Relaxed structures from a DFT study of the ligand transfer F* + AlCl(CH3)2 → CH3* + AlFCl(CH3), which hands CH3 to a top Al atom (originally bonded to 6 F; already with 2 CH3 in place of as many F) on α-AlF3(01-12) at its sixfold site

They can include metastable forms and reference structures, such as a clean host or a free molecule. Learned potentials proposed many of the starting structures, and made any amorphous part.

A slab (Al48C3F141H9), relaxed in r2SCAN+rVV10 with the first 56 atoms held:
201
Lattice="13.872 0 0 0.5614 13.8607 0 0 0 27.5" pbc="T T F"
F 6.68 0.451 6
F 13.616 0.451 6.001
F 3.353 3.916 6
F 10.285 3.914 6.001
F 6.958 7.379 6.001
F 13.898 7.383 6
F 3.633 10.847 6
F 10.57 10.849 6
F 1.965 0.369 7.363
F 8.901 0.369 7.363
F 3.991 1.794 7.396
F 10.927 1.794 7.397
F 5.574 3.834 7.363
F 12.509 3.834 7.362
F 0.663 5.26 7.395
F 7.6 5.259 7.396
F 2.246 7.3 7.363
F 9.181 7.299 7.362
F 4.272 8.725 7.396
F 11.207 8.725 7.395
F 5.854 10.765 7.363
F 12.791 10.765 7.363
F 0.944 12.19 7.396
F 7.88 12.19 7.396
Al 0.153 0.141 7.579
Al 7.089 0.141 7.579
Al 3.762 3.606 7.579
Al 10.697 3.606 7.58
Al 0.434 7.072 7.579
Al 7.37 7.071 7.579
Al 4.042 10.536 7.579
Al 10.978 10.537 7.579
Al 3.605 0.18 7.966
Al 10.541 0.18 7.967
Al 0.277 3.646 7.966
Al 7.214 3.645 7.967
Al 3.886 7.111 7.966
Al 10.822 7.111 7.965
Al 0.559 10.576 7.966
Al 7.494 10.576 7.966
F 6.93 1.913 8.076
F 13.866 1.913 8.076
F 2.002 3.298 8.083
F 8.938 3.297 8.086
F 3.603 5.378 8.076
F 10.539 5.378 8.075
F 5.611 6.763 8.085
F 12.546 6.763 8.082
F 7.211 8.843 8.075
F 14.147 8.843 8.077
F 2.283 10.227 8.084
F 9.219 10.228 8.083
F 3.883 12.308 8.076
F 10.819 12.308 8.077
F 5.891 13.693 8.084
F 12.827 13.693 8.084
F 4.154 3.347 9.415
F 0.805 6.787 9.424
F 7.745 6.813 9.424
F 11.346 10.226 9.412
F 4.425 10.27 9.421
F 7.993 13.762 9.437
F 11.069 3.375 9.46
F 1.089 13.745 9.47
F 3.322 0.612 9.623
F 10.278 0.606 9.616
F 6.92 4.083 9.616
F 13.792 4.1 9.584
F 3.556 7.537 9.615
F 10.523 7.484 9.636
F 7.168 11.002 9.609
F 14.102 11.01 9.6
F 2.129 4.081 10.784
F 2.409 10.987 10.828
F 11.522 12.366 10.781
F 12.432 0.599 10.922
F 0.688 2.009 10.897
F 7.598 2.041 10.904
F 4.261 5.502 10.896
F 12.666 7.496 10.916
F 5.717 7.551 10.88
F 0.933 8.92 10.856
F 7.865 8.955 10.856
F 9.343 10.979 10.881
F 4.562 12.424 10.897
F 5.472 0.633 10.961
F 9.086 4.086 10.97
F 11.2 5.456 11.034
Al 3.875 3.755 11.122
Al 0.546 7.194 11.133
Al 7.475 7.229 11.136
Al 4.157 10.69 11.131
Al 11.101 10.678 11.123
Al 0.273 0.267 11.25
Al 7.233 0.288 11.198
Al 0.42 3.736 11.239
Al 10.825 3.693 11.217
Al 7.347 3.766 11.349
Al 0.696 10.666 11.295
Al 7.621 10.691 11.339
Al 10.706 0.224 11.378
Al 3.754 0.299 11.367
Al 4.013 7.232 11.351
Al 10.943 7.205 11.389
F 9.494 13.766 11.529
F 10.432 2.012 11.613
F 3.474 2.072 11.616
F 12.578 3.402 11.615
F 5.576 3.458 11.612
F 7.078 5.541 11.592
F 14.059 5.489 11.613
F 2.258 6.895 11.626
F 9.187 6.913 11.643
F 3.753 8.989 11.617
F 10.718 8.972 11.627
F 12.828 10.312 11.578
F 5.857 10.356 11.613
F 7.356 12.438 11.602
F 2.572 13.815 11.631
F 14.339 12.4 11.65
F 0.925 3.508 12.941
F 3.481 4.244 12.865
F 14.099 7.604 12.913
F 7.149 7.713 12.875
F 3.797 11.154 12.878
F 10.808 11.156 12.871
F 0.041 0.719 13.029
F 7.077 0.751 12.954
F 10.646 4.007 13.043
F 1.192 10.271 12.981
F 7.987 10.344 13.039
F 11.593 13.729 12.988
F 4.15 0.046 13.087
F 7.71 3.571 13.054
F 4.377 6.972 13.092
F 11.326 6.97 13.134
F 13.006 11.01 14.095
F 1.262 12.479 14.232
F 8.028 12.518 14.196
F 5.664 4.277 14.317
F 2.164 0.734 14.389
F 4.242 2.239 14.431
F 12.763 4.283 14.411
F 7.832 5.7 14.414
F 2.338 7.568 14.421
F 4.427 9.117 14.445
F 5.947 11.018 14.421
Al 3.965 3.95 14.498
Al 7.556 7.422 14.527
F 9.315 7.629 14.462
F 11.51 9.095 14.457
Al 11.253 10.818 14.505
Al 4.216 10.869 14.527
Al 0.571 3.832 14.594
Al 0.615 7.396 14.572
Al 7.337 0.427 14.707
Al 0.836 10.819 14.671
Al 0.447 0.373 14.808
Al 10.904 3.927 14.773
F 0.903 5.607 14.768
Al 7.761 10.877 14.84
Al 3.889 0.456 14.909
Al 7.412 3.926 14.868
Al 4.128 7.367 14.922
F 6.974 2.207 14.99
Al 11.053 7.385 14.955
F 9.583 10.633 15.004
F 5.641 0.107 15.119
H 9.835 0.35 15.121
F 0.189 2.229 15.116
F 2.276 3.629 15.129
F 9.187 3.628 15.055
F 5.918 7.116 15.121
F 0.508 9.076 15.145
F 7.463 9.06 15.143
F 4.091 12.5 15.147
F 13.101 13.8 15.109
F 3.782 5.568 15.156
F 10.788 5.605 15.231
F 12.886 7.089 15.179
F 2.563 10.557 15.169
C 8.954 0.381 15.772
F 11.428 2.734 15.79
F 11.621 11.824 15.877
F 14.091 11.395 16.277
H 9.075 1.236 16.437
F 7.086 4.378 16.445
F 7.506 11.304 16.432
H 9.524 13.334 16.381
F 3.638 0.901 16.501
F 3.769 7.756 16.505
F 10.808 7.826 16.543
Al 13.035 12.842 16.58
C 1.395 13.859 16.762
H 2.165 13.093 16.871
H 1.327 0.934 17.041
H 0.745 13.722 17.64
C 12.295 13.289 18.293
H 11.668 0.515 18.397
H 11.287 12.889 18.417
H 12.905 12.925 19.124
